## (112)-oriented HfTiCu2Si4 surface in P4mm, no. 99, Si-terminated, with HfSi2 beneath
r2SCAN meta-GGA results
electron work function: 4.4 eV

## HfTi3Se in Pnma, no. 62, neutral titanium vacancy (VTi), Ti-rich growth conditions, 4c site at fractional coordinates (0.42, 0.25, 0.72)
r2SCAN meta-GGA results
formation energy before relaxation: 1.87 eV
change in net magnetisation: 1.7 μB

## palladium diselenide in P2_1/c, no. 14, arsenic atom occupying a selenium lattice site (AsSe)
r2SCAN+rVV10 with HSE06 band edges results
remark: further charges may be stable
number of unpaired spins in charge state 0: 1
number of unpaired spins in charge state -1: 0.00

## Sc4Bi3Te in Cmmm, (110) surface, ending in half a plane of BiTe over 2 Sc
r2SCAN+rVV10 results
displacement of surface bismuth atoms away from the middle of the slab: 0.13 angstrom
displacement of surface tellurium atoms away from the middle of the slab: -0.01 angstrom

## (001)-oriented ZnGa2SiAs4 surface in I-42m, no. 121, terminated by a half-occupied layer of Ga, with 2 As beneath
r2SCAN meta-GGA results
depth of empty surface states below the conduction band minimum: 0.17 eV
isotropic surface stress f (tensile positive): 0.1 N/m

## zinc-blende indium phosphide in F-43m, no. 216, tin atom occupying an indium lattice site (SnIn)
HSE06 hybrid DFT results
remark: further charges may be stable
E_CBM - E(+/0): 0.00 eV

## Sc6FeTe2 in P-62m, no. 189, neutral iron vacancy (VFe), μ_Fe at the Fe-rich limit
r2SCAN meta-GGA results
formation energy before relaxation: 1.09 eV
change in net magnetisation: -1.8 μB

## DyZn12 in I4/mmm, (101) surface, ending in Zn over 4 Zn and, on the other side, ending in Zn over DyZn4
r2SCAN meta-GGA results
mean surface excess energy per unit area: 1.08 J/m²
average isotropic surface stress (positive = tensile): 0.7 N/m

## La4Al2O9 in P2_1/c, no. 14, oxygen vacancy (VO), at (0.43, 0, 0.11) on a 4e lattice site
DD-RSH-CAM results
remark: further charges may be stable
E(2+/+) - E_VBM: 4.61 eV
E_CBM - E(2+/+): 2.60 eV
E(+/0) - E_VBM: 5.84 eV
E_CBM - E(+/0): 1.36 eV

## La2Ag2O2TeSe in P4mm, F on Te's site, in the growth that favours it most
r2SCAN with HSE06 band edges results
remark: further charges may be stable
formation energy for EF in the middle of the band gap: 1.67 eV

## (10-11)-oriented CaZnGe surface in P-6m2, no. 187, terminated by a half-occupied layer of Zn, with Ca and ZnGe beneath
r2SCAN meta-GGA results
electron work function: 3.1 eV

## (100)-oriented half-Heusler TiFeSb surface, terminated by a half-occupied layer of Fe, with TiSb beneath
r2SCAN meta-GGA results
site-projected magnetic moment of the outermost Fe atoms: 2.71 μB
site-projected magnetic moment of the outermost Ti atoms: 1.02 μB